{"compound": "4H-SiC", "space_group": "P63mc", "system": "Mg on Si's site next to interstitial C, 4H polytype, charge -1, Cs symmetry", "method": "PBEsol at r2SCAN's lattice", "bond length C-C (at the defect) [Å]": 1.290}